First-principles data

ZnInAsSe (R3m) by r²SCAN+rVV10 => Zn–As nearest-neighbor distance 2.42 Å, Zn–Se nearest-neighbor distance 2.53 Å, In–As nearest-neighbor distance 2.57 Å